Computed values

| Crystal | Symmetry | Method | Remark | Highest optical phonon frequency at Γ [1/cm] |
|---|---|---|---|---|
| Sr2PtH4 | I4/mmm | SevenNet-l3i5 (machine-learned potential) | without LO-TO splitting | 2029 |
| RbYTe2 | P-3m1 | GGA-PBEsol | without LO-TO splitting | 184 |